DFT results

Calculations on a platinum substitutional on rhenium (Pt_Re) in ReSTe [I-4m2] (1 in 8) with r2SCAN+rVV10 yield a substitution energy of 1.2 eV.

With HSE06, we obtain for a neutral platinum monovacancy (V_Pt) (site 1 of 3) in Ca2Pt4Zn3Ga intermetallic [P-4m2] (30-atom cell) an average DOS within approximately ±0.4 eV of the Fermi level of 0.290 states/eV per atom.

Calculations on the (100) surface plane of Ti2TaNi2Al5 intermetallic [P4/mbm] (12.9 Å film) with r²SCAN yield a surface formation energy of 1.7 J/m^2.

With GGA-PBEsol, we obtain for the (010) surface plane of zirconium copper gallium selenide (ZrCuGaSe3) [Cmcm] (13.4 Å film) an electron affinity χ of 4.3 eV.

With MEAM (force field), we obtain for the (311) surface plane of VPt3 intermetallic [Pm-3m] (5.8 Å film) a surface formation energy of 2.5 J/m^2.

Calculations on Al9Ga6As2P10Sb3 [C2] (close pair) with HSE06 (remark: doubtful: the reference from which the result counts may be unsound) yield an E_int of the pair (< 0 for attraction) of 0.051 eV.

With GGA-PBEsol, we obtain for the (100) surface of GaAl2PSb2 [Imm2] (8.4 Å film) an electron affinity χ of 4.2 eV.

With r²SCAN, we obtain for a neutral copper self-interstitial (Cu_i) in copper zinc iodide (Cu2ZnI4) [I-42m] (35-atom cell) a maximum host-atom displacement of 1.131 angstrom.

With PET-OMat-S (machine-learned potential), we obtain for Ag2NaPS4 [I-42m] a bulk elastic modulus of 42 GPa.

With LDA, we obtain for Ca substituting for Ti in ramsdellite TiO2 [Pnma] (25% Ca) a total spin moment per cell of 2 μB and a maximum local spin moment of 1.052 μB.

Calculations on BaZn2Bi2 intermetallic [I4/mmm] with PET-OMat-S (machine-learned potential) yield a formation energy from the elements of -0.4 eV/atom.

With PET-OMAD-S (machine-learned potential), we obtain for a neutral zinc monovacancy (V_Zn) (site 1 of 4) in SrCa3Zn8 intermetallic [P3m1] (36-atom cell, from the pure elements) a formation energy E_f of 1.4 eV.

Calculations on P substituting for S (site 1 of 3) in Cu2CdSnS4 [Pmn21] (1 in 16) with r²SCAN yield a lattice parameter a of 7.815 angstrom, a lattice constant b of 6.738 angstrom, a c lattice constant of 6.446 angstrom, a mean distance between the dopant and its 4 nearest neighbours of 2.359 angstrom and a relative change in mean atomic volume of 0.056 %.

With HSE06, we obtain for S substituting for P (site 3 of 7) in In4GaAl2P7 [Imm2] (1 in 14) a calculated largest Eg near the Fermi energy of 1.706 eV and a calculated gap between the highest occupied and lowest unoccupied levels of 0.000 eV.

Calculations on a film with its surfaces parallel to the (110) planes of ZnAl3 intermetallic (about 8 Å thick ({100} on the underlying cubic axes), with Ga for the outermost Al) with GGA-PBEsol yield a calculated bandgap of 0.0 eV.

With GAM, we obtain for the (11-20) surface plane of SrMg2Zn2In2 intermetallic [R-3m] (4.6 Å film) (remark: doubtful) an average DOS within approximately ±0.2 eV of the Fermi level of 0.645 states/eV per atom.